formula & case & theory & remark & bond dissociation energy at 0 K [eV] \\
\hline
the gas-phase dissociation PGMEA → CH3OCH2CH(CH3)OCO + CH3 & parent molecule: 1-methoxy-2-propyl acetate & CCSD(T)//ωB97X-D3(BJ) & not checked against measurements & 3.99 \\
reaction Co(CO)$_{2}$(NO)(NH$_{3}$)(g) → Co(CO)$_{2}$(NH$_{3}$)(g) + NO(g) & - & CCSD(T)//ωB97X-D3(BJ) & not checked against measurements; some of this molecule's thresholds have a large triples correction; spin-contaminated & 2.22 \\
gas-phase dissociation Si(OH)2(OEt)2 → Si(OH)2(OEt) + OEt & - & CCSD(T)//ωB97X-D3(BJ) & not checked against measurements; a structure keeps a stray imaginary mode & 5.40 \\